Computed values

formula, symmetry, case, theory, remark, result
ferroelectric orthorhombic HfO2, -, Sr_Hf-Sr_Hf pair, PBE0, -, binding energy of the complex for (Sr_Hf–Sr_Hf)⁰ from Sr_Hf⁰ + Sr_Hf⁰ (energy cost of separating the pair) 0.25 eV; binding energy of the complex for (Sr_Hf–Sr_Hf)⁻ from Sr_Hf⁻ + Sr_Hf⁰ (energy cost of separating the pair) 0.62 eV; binding energy of the complex for (Sr_Hf–Sr_Hf)²⁻ from Sr_Hf²⁻ + Sr_Hf⁰ (energy cost of separating the pair) 0.56 eV; binding energy of the complex for (Sr_Hf–Sr_Hf)⁴⁻ from Sr_Hf²⁻ + Sr_Hf²⁻ (energy cost of separating the pair) -0.60 eV
alpha-Al2O3, R-3c, C on Al's site next to Ti on Al's site, PBE0, C_Al–Ti_Al(-4) has rearranged away from the named sites; the host may rearrange around C_Al–Ti_Al(-4); the host may rearrange around C_Al(-3), binding energy of the complex for (C_Al–Ti_Al)⁴⁻ from C_Al³⁻ + Ti_Al⁻ (energy cost of separating the pair) 1.24 eV
quartz (SiO2), "P3221, no. 154", Mg_Si-Al_Si pair, r²SCAN, the host may rearrange around Mg_Si(0), binding energy of the complex for (Al_Si–Mg_Si)⁻ from Al_Si⁻ + Mg_Si⁰ (energy cost of separating the pair) 0.53 eV
monoclinic ZrO2, -, Nb_Zr-Mg_Zr pair, HSE, the host may rearrange around Mg_Zr–Nb_Zr(+2); the host may rearrange around Mg_Zr(+1), binding energy of the complex for (Mg_Zr–Nb_Zr)²⁺ from Mg_Zr⁺ + Nb_Zr⁺ (energy cost of separating the pair) 0.01 eV
β-Ga2O3, C2/m, Ca on Ga's site next to Li on Ga's site, r²SCAN, the host may rearrange around Ca_Ga–Li_Ga(+1), binding energy of the complex for (Ca_Ga–Li_Ga)⁺ from Ca_Ga⁰ + Li_Ga⁺ (energy cost of separating the pair) 1.01 eV
ordered Hf0.5Zr0.5O2, "Pc, no. 7", "V_Zr-F_O pair, alloy with ordered site occupancy", HSE, F_O–v_Zr can rearrange into a lower defect; v_Zr can rearrange into a lower defect, binding energy of the complex for (F_O–V_Zr)⁻ from F_O⁺ + V_Zr²⁻ (energy cost of separating the pair) 1.12 eV; binding energy of the complex for (F_O–V_Zr)³⁻ from F_O⁺ + V_Zr⁴⁻ (energy cost of separating the pair) 1.58 eV
wurtzite GaN, -, P_N-Al_Ga pair, r²SCAN, -, binding energy of the complex for (Al_Ga–P_N)⁺ from Al_Ga⁰ + P_N⁺ (energy cost of separating the pair) -0.27 eV; binding energy of the complex for (Al_Ga–P_N)⁰ from Al_Ga⁰ + P_N⁰ (energy cost of separating the pair) -0.27 eV
InGaZnO4, "P2/m, no. 10", "V_Ga-Sn_Ga pair, alloy with ordered site occupancy", HSE, v_Ga can rearrange into a lower defect, binding energy of the complex for EF at the CBM (energy cost of separating the pair) 1.43 eV
4H-SiC, "P63mc, no. 186", Cl_C-B_C pair, r²SCAN, -, binding energy of the complex for (B_C–Cl_C)²⁺ from B_C⁻ + Cl_C³⁺ (energy cost of separating the pair) 1.47 eV; binding energy of the complex for (B_C–Cl_C)⁺ from B_C⁻ + Cl_C²⁺ (energy cost of separating the pair) 1.09 eV; binding energy of the complex for (B_C–Cl_C)⁰ from B_C⁻ + Cl_C⁺ (energy cost of separating the pair) 0.80 eV; binding energy of the complex for (B_C–Cl_C)⁻ from B_C⁻ + Cl_C⁰ (energy cost of separating the pair) 0.42 eV; binding energy of the complex for (B_C–Cl_C)²⁻ from B_C⁻ + Cl_C⁻ (energy cost of separating the pair) 0.13 eV
β-Si3N4, -, V_Si-Hf_Si pair, HSE, Hf_Si–v_Si(0) can rearrange into a lower defect; the host may rearrange around Hf_Si–v_Si(0); Hf_Si–v_Si can rearrange into a lower defect; v_Si can rearrange into a lower defect, binding energy of the complex for EF at the VBM (energy cost of separating the pair) 1.82 eV; binding energy of the complex for neutral defects (energy cost of separating the pair) 1.82 eV
hexagonal La2O3, "P-3m1, no. 164", Zr_La-Y_La pair, HSE, -, binding energy of the complex for Fermi level at the host's own trapped hole's level (energy cost of separating the pair) 0.03 eV; binding energy of the complex for EF at midgap (energy cost of separating the pair) 0.18 eV
diamond cubic Si, Fd-3m, N on Si's site next to S on Si's site, r²SCAN, -, binding energy of the complex for (N_Si–S_Si)⁺ from N_Si⁰ + S_Si⁺ (energy cost of separating the pair) 2.54 eV; binding energy of the complex for (N_Si–S_Si)⁰ from N_Si⁰ + S_Si⁰ (energy cost of separating the pair) 2.42 eV
rutile GeO2, "P42/mnm, no. 136", V_Ge-Si_Ge pair, HSE, the host may rearrange around Si_Ge–v_Ge(0); Si_Ge–v_Ge can rearrange into a lower defect; v_Ge(0) can rearrange into a lower defect; the host may rearrange around v_Ge(0); v_Ge can rearrange into a lower defect, binding energy of the complex for (Si_Ge–V_Ge)⁰ from Si_Ge⁰ + V_Ge⁰ (energy cost of separating the pair) -0.06 eV
bixbyite In2O3, "Ia-3, no. 206", W_In-Si_In pair, PBE0, -, binding energy of the complex for (Si_In–W_In)⁴⁺ from Si_In⁺ + W_In³⁺ (energy cost of separating the pair) -0.04 eV